With DD-PBE0 on HSE06 geometries, we obtain for substitutional zinc on the lanthanum site in A-La2O3 (charge +2, spin 3/2, about C3v symmetry, nucleus: La with 7 O at 2.35 to 2.80 Å, 2.77 Å from the atom with the most spin, mean of 6 alike) (remark: a lower, rearranged state exists; the ground state is unsure; the isotropic part lacks core polarization) an isotropic ¹³⁹La hyperfine coupling a of -4.74 MHz and an axial ¹³⁹La hyperfine coupling b (A∥ = a + 2b) of -0.44 MHz.